We ran r2SCAN meta-GGA on monoclinic Au3CuSn4 (space group P2/m, monoclinic) (ε_[001] = -3%, uniaxial) and found that its distance from Sn to its farthest first-shell neighbor is 2.956 Å and its mean lateral strain ε_lat is 1.065 %.
When ScGaO3 (space group R3c) (on the lattice of InGaO3) is calculated with r²SCANh, the computed Eg is 5.02 eV.
When cubic NaCsGeBr6 (space group F-43m, cubic) is calculated with PET-MAD-S 1.6 (machine-learned potential), the longitudinal acoustic velocity (polycrystalline average) is 2.516 km/s, the polycrystalline transverse sound velocity is 1.321 km/s and the Debye temperature from elastic constants is 133.6 K.
We ran DFT (PBE) on NbNi4 (space group I4/m) (remark: doubtful: it includes the strain energy of another functional's geometry) and found that its formation enthalpy is -0.21 eV/atom.
When orthorhombic MnSiO4 (space group Cmmm, orthorhombic) (biaxially strained by +0.5% in the (001) plane) is calculated with DFT (PBE), the maximum local spin moment is 2.560 μ_B, the total energy per atom referenced to zero strain is 0.461 meV/atom and the mean biaxial stress (tension positive) is 2.137 GPa.
When SnCuO2 (space group P4mm) is calculated with PBE+D3(BJ) (remark: doubtful), the mass density is 5.718 g cm⁻³, the average nearest-neighbor distance is 2.025 Å, the cell length a is 3.830 Å, the lattice constant c is 4.242 Å and the ⟨dNN⟩ (Cu site, 4-fold coordination) is 1.947 Å.
When orthorhombic SiC3 (space group Imm2, orthorhombic) is calculated with GFN1-xTB (tight binding), the volume is 8.4 Å3/atom.
When orthorhombic Pt2TaSi (space group Pmc2_1, orthorhombic) is calculated with PET-OMAD-S (machine-learned potential), the softest optical mode frequency at q = 0 (negative if unstable) is 71.86 cm^-1.